compound  space group  system  theory  calculated bandgap energy [eV]
Zr2Ti3N5  #71  (010) facet, 6.6 Å film  r2SCAN+SOC  0.0